DFT results

fluorinated wurtzite ZnO(10-10), with 11.9 F per nm², O atom (bonded to Ru; one of 3 alike) of intact adsorbed RuO4, coverage 0.75 per nm² by r2SCAN on r2SCAN+rVV10 geometries (remark: the surface is metastable, as it has a lower form) => Bader atomic charge q(O) in the electronic ground state -0.48 e, spread of the O 1s initial-state shifts across like atoms (highest minus lowest) 0.28 eV
hydroxylated (001) face of anatase-phase TiO₂ bearing 4.7 terminal OH groups per square nanometer, O atom (in C6H18N3O3Ti; bonded to 2 O) of the adsorbed product of the step O-Ti(NMe2)3* + O3 → O-Ti(NMe2)2(NMeCH2-OOOH)* (earlier: Ti(NMe2)4 binds at O-H and loses NMe2 as HNMe2), coverage 0.78 per nm² by r2SCAN on r2SCAN+rVV10 geometries (remark: the real surface's full reconstruction is left out; the product may have lower forms) => Bader atomic charge q(O) in the electronic ground state -0.04 e
MgO, Mg-site Cd (Cd_Mg), charge 0 by r2SCAN meta-GGA => ⟨q_Bader⟩ over 6 O atoms at 2.2 Å from the defect centre -1.59 e, ⟨q_Bader⟩ over 9 Mg atoms at 3.0 Å from the defect centre 1.67 e, ⟨q_Bader⟩ over 6 Mg atoms at 4.2 Å from the defect centre 1.67 e
α-cristobalite SiO2(101) with 4.9 single silanols per nm², surface O atom (bonded to Si, and to Hf of the adsorbate; 0.4 Å below the adsorbate-free surface's top heavy atom) beside the adsorbed product of the step O-Hf(NEtMe)3* + O → O-HfO(NEtMe)2* + NEtMe (earlier: Hf(NEtMe)4 binds at O-H and loses NEtMe as HNEtMe), coverage 0.61 per nm² by r2SCAN on r2SCAN+rVV10 geometries (remark: the product may have lower forms) => Bader atomic charge q(O) in the electronic ground state -1.49 e, Bader charge of O with the core hole (hole charge included) -0.84 e
clean β-Si₃N₄(0001) slab, O atom (bonded to H and C; donating an H bond to N) of intact adsorbed HCOOH, coverage 0.67 per nm² by r2SCAN on r2SCAN+rVV10 geometries (remark: the surface is metastable, as it has a lower form; at best metastable, as a reacted form is lower) => Bader atomic charge q(O) in the electronic ground state -1.22 e, Bader charge of O with the core hole (hole charge included) -0.73 e, gain in QTAIM electron population of the adsorbate due to the core hole (exaggerates the charge transfer) 0.31
unfunctionalized (0001) face of hexagonal La₂O₃, surface O atom (bonded to 4 La; 0.6 Å below the adsorbate-free surface's top heavy atom) beside intact adsorbed pyridine, coverage 0.83 per nm² by r2SCAN on r2SCAN+rVV10 geometries (remark: a little less sure, as it converged slowly) => Bader charge of O with the core hole (hole charge included) -0.84 e
am-Al₂O₃ with a surface OH concentration of 7.2 per nm², O atom (bonded to C and Hf, and to Al of the surface) of intact adsorbed Hf(OEt)4, coverage 0.45 per nm² by r2SCAN on r2SCAN+rVV10 geometries (remark: one small patch, and a learned potential made the glass; the surface is metastable, as it has a lower form; a bond of the surface opens) => Bader atomic charge q(O) in the electronic ground state -1.34 e, Bader charge of O with the core hole (hole charge included) -0.78 e, gain in QTAIM electron population of the adsorbate due to the core hole (exaggerates the charge transfer) 0.13
monoclinic HfO₂, Sn–Lu defect pair (Sn_Hf–Lu_Hf), charge -1, atom: O with 1 Sn at 2.00 Å, 1 Hf at 2.08 Å and 1 Lu at 2.16 Å, 2.0 Å from the defect by r2SCAN meta-GGA => ground-state q_Bader(O) -1.31 e, change in O Bader charge relative to the perfect crystal -0.01 e
orthorhombic Hf0.5Zr0.5O2 between TiN(111) electrodes with 5.6 more O per nm², O atom (bonded to 3 Ti at 2.18 to 2.19 Å and 2 Zr at 2.27 to 2.36 Å; 2.9 Å from the defect's centre; 1.3 Å outside the electrode's outer plane that the polarization points away from) at H on O's site (1.2 Å outside the electrode's outer plane that the polarization points away from) in a stack by r2SCAN meta-GGA (remark: one small model of the interface; the oxide has a head-to-head domain wall) => net atomic charge of O from Bader analysis of the ground state -1.42 e
hydroxylated rutile SnO₂(110) with 4.7 terminal and 4.7 bridging OH per nm², surface O atom (bonded to H and Sn, and to Ga of the adsorbate; donating an H bond to O; 0.1 Å above the adsorbate-free surface's top heavy atom) beside the adsorbed product of the step O-H* + GaMe3 → O-GaMe2* + CH4, coverage 0.78 per nm² by r2SCAN on r2SCAN+rVV10 geometries (remark: the product may have lower forms) => Bader atomic charge q(O) in the electronic ground state -1.28 e, Bader charge of O with the core hole (hole charge included) -0.81 e
am-InGaZnO₄ with a surface OH concentration of 6.9 per nm², surface O atom (bonded to H and Ga, and to Zr of the adsorbate; donating an H bond to O; 1.4 Å below the adsorbate-free surface's top heavy atom) beside the adsorbed product of the step O-Zr(NMe2)3* + H2O → O-Zr(NMe2)2(OH)* + HNMe2 (earlier: Zr(NMe2)4 binds at O-H and loses NMe2 as HNMe2), coverage 0.86 per nm² by r2SCAN on r2SCAN+rVV10 geometries (remark: one small patch, and a learned potential made the glass; the surface is metastable, as it has a lower form; the product may have lower forms) => Bader atomic charge q(O) in the electronic ground state -1.36 e, Bader charge of O with the core hole (hole charge included) -0.87 e
bromellite (BeO), B–B defect pair (B_Be–B_Be), charge -2 by r2SCAN meta-GGA (remark: leaves out electrons in basins with no nucleus) => QTAIM charge of a single O atom 1.5 Å away from the defect centre -1.68 e, QTAIM charge of a single O atom 1.7 Å away from the defect centre -1.68 e, QTAIM charge of a single Be atom 1.9 Å away from the defect centre 1.69 e, QTAIM charge of a single Be atom 2.0 Å away from the defect centre 1.72 e, QTAIM charge of a single Be atom 2.3 Å away from the defect centre 1.72 e, ⟨q_Bader⟩ over 2 O atoms at 2.4 Å from the defect centre -1.70 e